Bi3SbSe2STe3 (No. 8)
functional: PBE+D3(BJ)
atomic volume: 30.1 Å³ per atom